Computed values

rhombohedral Ce$_5$Ru$_3$Al$_2$ (No. 146) by r²SCAN -> 5d-projected local density of states at the Fermi level per eV per cerium atom 0.54, 4f-projected local density of states at the Fermi level per eV per cerium atom 1.26, 4d-projected local density of states at the Fermi level per eV per ruthenium atom 0.28, 3p-projected local density of states at the Fermi level per eV per aluminum atom 0.38
tetragonal Y$_2$MgCu$_4$Ga$_3$ (No. 115) by r²SCAN -> 4d-projected local density of states at the Fermi level per eV per yttrium atom 1.05, 3d-projected local density of states at the Fermi level per eV per copper atom 0.13, 4s-projected local density of states at the Fermi level per eV per gallium atom 0.035, 4p-projected local density of states at the Fermi level per eV per gallium atom 0.67
monoclinic Sc$_6$Se$_2$S$_3$ (No. 12) by r²SCAN -> 3d-projected local density of states at the Fermi level per eV per scandium atom 0.75, 4p-projected local density of states at the Fermi level per eV per selenium atom 0.053, 3p-projected local density of states at the Fermi level per eV per sulfur atom 0.034
tetragonal K$_3$Cd$_{16}$ (No. 126) by r²SCAN -> 4d-projected local density of states at the Fermi level per eV per cadmium atom 0.004
Mg6Rh2Ag (P42/mnm) by r²SCAN -> 4d-projected local density of states at the Fermi level per eV per rhodium atom 0.52, 4d-projected local density of states at the Fermi level per eV per silver atom 0.030
orthorhombic Ca$_3$Pd$_2$Bi$_3$ (No. 63) by r2SCAN+rVV10 -> 3d-projected local density of states at the Fermi level per eV per calcium atom 0.17, 4d-projected local density of states at the Fermi level per eV per palladium atom 0.24, 6s-projected local density of states at the Fermi level per eV per bismuth atom 0.027, 6p-projected local density of states at the Fermi level per eV per bismuth atom 0.40
tetragonal MgNbCo$_2$ (No. 123) by r²SCAN -> 4d-projected local density of states at the Fermi level per eV per niobium atom 0.35, 3d-projected local density of states at the Fermi level per eV per cobalt atom 0.35
monoclinic Ti$_3$CTe$_3$ (No. 11) by r2SCAN+rVV10 -> 3d-projected local density of states at the Fermi level per eV per titanium atom 0.64, 2p-projected local density of states at the Fermi level per eV per carbon atom 0.033, 5s-projected local density of states at the Fermi level per eV per tellurium atom 0.005, 5p-projected local density of states at the Fermi level per eV per tellurium atom 0.19
CaNi2Ga (R-3m) by r²SCAN -> 3d-projected local density of states at the Fermi level per eV per calcium atom 0.26, 3d-projected local density of states at the Fermi level per eV per nickel atom 0.65, 4s-projected local density of states at the Fermi level per eV per gallium atom 0.039, 4p-projected local density of states at the Fermi level per eV per gallium atom 0.59
tetragonal ordered Hf$_{1.5}$Zr$_{0.5}$Cu (No. 99) by r²SCAN -> 5d-projected local density of states at the Fermi level per eV per hafnium atom 0.39, 4d-projected local density of states at the Fermi level per eV per zirconium atom 0.48, 3d-projected local density of states at the Fermi level per eV per copper atom 0.061
orthorhombic Y$_2$Rh$_2$CuSi$_3$ (No. 38) by r²SCAN -> 4d-projected local density of states at the Fermi level per eV per yttrium atom 0.72, 4d-projected local density of states at the Fermi level per eV per rhodium atom 0.22, 3d-projected local density of states at the Fermi level per eV per copper atom 0.090, 3p-projected local density of states at the Fermi level per eV per silicon atom 0.19
monoclinic Y$_6$ScIn$_2$ (No. 12) by r²SCAN -> 4d-projected local density of states at the Fermi level per eV per yttrium atom 0.58, 3d-projected local density of states at the Fermi level per eV per scandium atom 0.63, 5s-projected local density of states at the Fermi level per eV per indium atom 0.012, 5p-projected local density of states at the Fermi level per eV per indium atom 0.29
CaMgAg (Cmcm) by r²SCAN -> 3d-projected local density of states at the Fermi level per eV per calcium atom 0.55, 4d-projected local density of states at the Fermi level per eV per silver atom 0.024
monoclinic Ca$_4$RuIn (No. 15) by r²SCAN -> 3d-projected local density of states at the Fermi level per eV per calcium atom 0.21, 4d-projected local density of states at the Fermi level per eV per ruthenium atom 0.71, 5s-projected local density of states at the Fermi level per eV per indium atom 0.016, 5p-projected local density of states at the Fermi level per eV per indium atom 0.54
orthorhombic NiSbF (No. 31) by r²SCAN -> 3d-projected local density of states at the Fermi level per eV per nickel atom 0.31, 5s-projected local density of states at the Fermi level per eV per antimony atom 0.031, 5p-projected local density of states at the Fermi level per eV per antimony atom 0.25, 2p-projected local density of states at the Fermi level per eV per fluorine atom 0.021
TiPd6Sb (P4/mmm) by r²SCAN -> 3d-projected local density of states at the Fermi level per eV per titanium atom 0.80, 4d-projected local density of states at the Fermi level per eV per palladium atom 0.30, 5s-projected local density of states at the Fermi level per eV per antimony atom 0.017, 5p-projected local density of states at the Fermi level per eV per antimony atom 0.86
hexagonal MnPdP (No. 189) by r²SCAN -> 3d-projected local density of states at the Fermi level per eV per manganese atom 0.57, 4d-projected local density of states at the Fermi level per eV per palladium atom 0.25, 3p-projected local density of states at the Fermi level per eV per phosphorus atom 0.26
tetragonal La$_2$ZnAl$_7$ (No. 115) by r²SCAN -> 5d-projected local density of states at the Fermi level per eV per lanthanum atom 0.77, 4f-projected local density of states at the Fermi level per eV per lanthanum atom 0.18, 3d-projected local density of states at the Fermi level per eV per zinc atom 0.016, 3p-projected local density of states at the Fermi level per eV per aluminum atom 0.24
monoclinic Sc$_6$PtAl$_3$ (No. 11) by r²SCAN -> 3d-projected local density of states at the Fermi level per eV per scandium atom 0.94, 5d-projected local density of states at the Fermi level per eV per platinum atom 0.40, 3p-projected local density of states at the Fermi level per eV per aluminum atom 0.28
Ti4ZnAl11 (P4mm) by r²SCAN -> 3d-projected local density of states at the Fermi level per eV per titanium atom 0.79, 3d-projected local density of states at the Fermi level per eV per zinc atom 0.011, 3p-projected local density of states at the Fermi level per eV per aluminum atom 0.098
trigonal NbWFe$_4$ (No. 164) by r²SCAN -> 4d-projected local density of states at the Fermi level per eV per niobium atom 1.59, 5d-projected local density of states at the Fermi level per eV per tungsten atom 0.64, 3d-projected local density of states at the Fermi level per eV per iron atom 0.54
CsPt2B2 (C2/m) by r²SCAN -> 5d-projected local density of states at the Fermi level per eV per platinum atom 0.18, 2p-projected local density of states at the Fermi level per eV per boron atom 0.21
Nb6C2N (P-3m1) by r²SCAN -> 4d-projected local density of states at the Fermi level per eV per niobium atom 0.44, 2p-projected local density of states at the Fermi level per eV per carbon atom 0.043, 2p-projected local density of states at the Fermi level per eV per nitrogen atom 0.045
Au5InSi (P4/mmm) by r²SCAN -> 5d-projected local density of states at the Fermi level per eV per gold atom 0.099, 5s-projected local density of states at the Fermi level per eV per indium atom 0.15, 5p-projected local density of states at the Fermi level per eV per indium atom 0.44, 3p-projected local density of states at the Fermi level per eV per silicon atom 0.35
tetragonal RuPt$_5$ (No. 123) by r²SCAN -> 4d-projected local density of states at the Fermi level per eV per ruthenium atom 1.53, 5d-projected local density of states at the Fermi level per eV per platinum atom 1.22
hexagonal CuSe (cupric selenide) (No. 186) by r²SCAN -> 3d-projected local density of states at the Fermi level per eV per copper atom 0.51, 4p-projected local density of states at the Fermi level per eV per selenium atom 0.89
tetragonal La$_3$Ga$_2$Ge$_3$ (No. 108) by r²SCAN -> 5d-projected local density of states at the Fermi level per eV per lanthanum atom 0.47, 4f-projected local density of states at the Fermi level per eV per lanthanum atom 0.11, 4s-projected local density of states at the Fermi level per eV per gallium atom 0.056, 4p-projected local density of states at the Fermi level per eV per gallium atom 0.23, 4s-projected local density of states at the Fermi level per eV per germanium atom 0.013, 4p-projected local density of states at the Fermi level per eV per germanium atom 0.44
orthorhombic ordered Mg$_{1.5}$Zn$_{1.5}$Ag (No. 47) by r²SCAN -> 4d-projected local density of states at the Fermi level per eV per silver atom 0.025, 3d-projected local density of states at the Fermi level per eV per zinc atom 0.004
tetragonal Y$_2$Pd$_4$Pt$_2$B (No. 139) by r²SCAN -> 4d-projected local density of states at the Fermi level per eV per yttrium atom 0.25, 4d-projected local density of states at the Fermi level per eV per palladium atom 0.33, 5d-projected local density of states at the Fermi level per eV per platinum atom 0.32, 2p-projected local density of states at the Fermi level per eV per boron atom 0.72
tetragonal TiV$_4$Al$_5$ (No. 123) by r²SCAN -> 3d-projected local density of states at the Fermi level per eV per titanium atom 0.72, 3d-projected local density of states at the Fermi level per eV per vanadium atom 0.77, 3p-projected local density of states at the Fermi level per eV per aluminum atom 0.12
La2Rh3PtSi4 (P-4m2) by r²SCAN -> 5d-projected local density of states at the Fermi level per eV per lanthanum atom 0.67, 4f-projected local density of states at the Fermi level per eV per lanthanum atom 0.071, 4d-projected local density of states at the Fermi level per eV per rhodium atom 0.51, 5d-projected local density of states at the Fermi level per eV per platinum atom 0.32, 3p-projected local density of states at the Fermi level per eV per silicon atom 0.40
orthorhombic NbMnGe (No. 62) by r²SCAN -> 4d-projected local density of states at the Fermi level per eV per niobium atom 0.69, 3d-projected local density of states at the Fermi level per eV per manganese atom 0.67, 4s-projected local density of states at the Fermi level per eV per germanium atom 0.008, 4p-projected local density of states at the Fermi level per eV per germanium atom 0.10